{"compound": "monoclinic HfO₂", "space_group": "P2₁/c, no. 14", "system": "magnesium on the hafnium site paired with zirconium on the hafnium site, defect charge of -2", "method": "r2SCAN meta-GGA", "Bader charge of one O atom 0.7 Å from the defect center [e]": -1.32, "Bader charge of one O atom 2.3 Å from the defect center [e]": -1.31, "mean Bader charge on 2 O atoms at 2.4 Å from the defect centre [e]": -1.34, "net Bader charge of one oxygen atom located 2.9 Å from the center of the defect, for the lower-valued of 2 kinds of site there [e]": -1.36, "net Bader charge of one oxygen atom located 2.9 Å from the center of the defect, for the higher-valued of 2 kinds of site there [e]": -1.30, "Bader charge of one Hf atom 3.0 Å from the defect center [e]": 2.63}